Simulation summary

compound  space group  system  theory  total energy with respect to the P3m1 configuration with 43% unlike-atom pairs [meV per atom]
Ta2MoSi2C5  P3m1  ordering with P3m1 symmetry, 0% of pairs unlike  PET-OMAD-S (machine-learned potential)  -88.27